DFT results

formula & space group & theory & magnetization M [μB/atom] \\
\hline
CrGaGeS$_{5}$ & Cmc2$_{1}$ & r2SCAN+rVV10 & 0.00 \\